MgCdS2 (Pna21), (010) surface, 4.1 Å film / HSE12 / ionization potential 7.26 eV
Rh2Ge, film, in (100) orientation,, about 11 Å thick, with Ir for the outermost Rh / PBEsol / average nearest-neighbour interatomic distance 2.470 Å / separation of the outermost nuclei along the surface normal 9.980 Å / shortest interatomic distance between a substituted site and the remainder of the film 2.462 Å
orthorhombic CaAg2GeS4(1 0 0) surface (I222, No. 23), 16.9 Å film / PBEsol+D3(BJ) / ionization potential 5.16 eV
K2AgCoH6 (P-3m1), neutral K interstitial, 30-atom cell, from the pure elements / AM05 (remark: doubtful: it includes the strain energy of another functional's geometry) / ΔE_f 1.46 eV
tetragonal Ag2CuSnSe4(1 0 0) surface (I-4, No. 82), 14.7 Å film / GAM / work function 4.99 eV
Ag2Cu5Al5 (P3m1) / HSE06 / formation enthalpy -0.02 eV atom⁻¹
tetragonal Au2AgIn2Sn (P-4m2, No. 115), Ge dopant on a Sn site (Ge_Sn), 1 in 4 / vdW-DF2 / DOS near E_F (about ±0.4 eV) 0.354 states/eV per atom
hexagonal Au2Cu (P-62m, No. 189) / LDA / DOS near E_F (about ±0.4 eV) 0.301 states/eV per atom
tetragonal MgLa2Cu2(1 0 1) surface (P4/mbm, No. 127), 5.2 Å film / HSE06 (remark: doubtful: it includes the strain energy of another functional's geometry) / surface energy γ 0.98 J/m^2
monoclinic Ca3Ir2Si4 (C2/m, No. 12) / r2SCAN / unit-cell parameter a 11.07 Å / b 4.144 Å / unit-cell parameter c 8.017 Å
rhombohedral RbSbTe2(11-20) surface (R3m, No. 160), 6.7 Å film / PBEsol / computed bandgap 0.81 eV
WMoSe2Te2 (Pmm2), I substituting for Te (next to 3 W), 1 in 8 / HSE06+D3(BJ) (remark: doubtful: it includes the strain energy of another functional's geometry) / ΔE_sub 0.98 eV